When Mn on Al's site in V2AlC in P63/mmc is calculated with optB86b-vdW on r2SCAN geometries (remark: not checked against measurements), the solution energy (against bulk Mn and bulk Al) is 1.15 eV.